Calculated properties

Crystal & Symmetry & Method & Result \\
\hline
Ta$_{4}$HfNb$_{3}$C$_{4}$ & P1 & DFT-PBEsol & average nearest-neighbor distance around Hf (CN = 3) 2.247 Å \\
HfZr3Zn2N2 & Cm & DFT (r2SCAN) & average nearest-neighbor distance around Hf (CN = 3) 2.196 Å; average nearest-neighbor distance around Zr (CN = 3) 2.291 Å \\